crystal	space group	case	method	remark	result
SbO(AsO4)	P212121	Sb_{i}	hybrid DFT (HSE06)	-	ε(+/3+) − Ev 2.43 eV; Ec − ε(+/3+) 1.54 eV
Cd3BeTe4	I-42m	Te_{i}	hybrid DFT (HSE06)	-	ε(0/+) − Ev 0.31 eV; Ec − ε(0/+) 1.76 eV
monoclinic HfO2	P21/c	Sc on Hf's site next to Sc on Hf's site	PBE0	the host may rearrange around Sc_Hf–Sc_Hf(+1)	ε(0/+) − Ev 0.85 eV
Ti2Rh2SbAs	Pm	C_{As}, site 1a at 0.25 0 0.24	r²SCAN with HSE06 band edges	further charges may be stable	ε(-/+) − Ev 0.21 eV; Ec − ε(-/+) 1.28 eV